DFT results

r²SCAN predicts that K₄PbO₃(O₂) in P-1 has a bulk elastic modulus of 33 GPa. r²SCAN gives BaHfWO₆ in Pc a ρ_calc of 6.96 g cm⁻³, a formation energy with respect to competing phases of 54 meV per atom and a cohesive energy of 6.84 eV atom⁻¹. r²SCAN predicts that Th₂Mn₃Al(0001) in R-3m has a surface energy of 1.6 J m-2. r2SCAN+rVV10 predicts that YBiSnO₆ in P4₂nm has a ρ_calc of 7.03 g cm⁻³, a formation energy with respect to competing phases of 79 meV per atom and a cohesive energy of 5.15 eV atom⁻¹. r²SCAN gives Ni3Tl2S2 in R-3m (remark: the magnetic order is undecided) a net magnetization of 0.1 μB/atom. HSE predicts that Cs₃CdO₂(NO₃) in P-1 has a theoretical electronic band gap of 2.3 eV. r²SCAN predicts that K₄(SeS)(CO₃) in P3m1 has an E_f of -1.6 eV atom⁻¹. r2SCAN+rVV10 predicts that Mn₅TeCl₉ in P2₁2₁2 has a net magnetization of 0.0 μB/atom. r²SCAN predicts that ReFePt₂ in I4/mmm has a modulus of rigidity of 113 GPa and a Young's modulus (Y) of 297 GPa. r²SCAN predicts that Zr₂FePt in Pmma has a volume of 18 Å3/atom. r²SCAN gives chalcopyrite CuBSe₂ a bulk elastic modulus of 98 GPa. r²SCAN gives NdCo₃Ga₂ in Cmmm (remark: 4f moments left out) a net magnetization of 0.0 μB/atom. r²SCAN gives LiV₆O₁₅ in Cm a ρ_calc of 3.46 g cm⁻³, a cohesive energy of 5.78 eV atom⁻¹ and a N(E_F) of 0.11 per eV per atom. r²SCAN predicts that MgBe₈C₃N₂ in P-3m1 has a ρ_calc of 2.70 g cm⁻³, a formation energy with respect to competing phases of 11 meV per atom and a cohesive energy of 5.22 eV atom⁻¹. r2SCAN+U gives MnSnO₄ in P2₁/c a modulus of rigidity of 114 GPa and a Young's modulus (Y) of 292 GPa. r²SCAN gives P₂ON₂F₂ in Fdd2 a volume of 14 Å3/atom. r2SCAN+U gives Cs₃MnCl₅ in I4/mcm a bulk elastic modulus of 13 GPa. Experimentally, SiO2 (phase not stated) has a density of 2.65 g/cm³ (crystalline). Experimentally, SiO2 (α-tridymite) has a cohesive energy of 6.3675 eV per atom (0 K). r2SCAN+rVV10 predicts that SiO₂ in I-42d has a ρ_calc of 2.31 g cm⁻³ and a cohesive energy of 6.54 eV atom⁻¹. r2SCAN+rVV10 gives In₂Ge₂Te(100) in I4₁/amd an E_vac − E_F of 4.1 eV. r2SCAN+rVV10 gives ZnSn3Sb2 in I-4m2 a bulk elastic modulus of 48 GPa. r2SCAN+rVV10 gives Y₂TaS₅ in P-3 a max. atomic moment of 0.34 Bohr magnetons, a magnetization of 0.00 T and an energy advantage of parallel spin alignment over the best alternative arrangement of -25 meV per magnetic atom. As measured, YMnO3 (hexagonal, P63cm) has a saturation moment per atom of 0.04 μB (in a saturating field, average per Mn over oxygen-deficient strained film on Al2O3 with coexisting ferromagnetic and antiferromagnetic regions, SQUID magnetometry). r2SCAN+U predicts that YMnO₃ in P6₃cm (remark: the magnetic order is undecided) has a net magnetization of 0.3 μB/atom. r²SCAN predicts that the (31-1) surface of Mg2Mn2C3 in C2/m has an E_vac − E_F of 3.6 eV. r²SCAN predicts that LiTaNb2N4 in Pnn2 has a bulk elastic modulus of 275 GPa.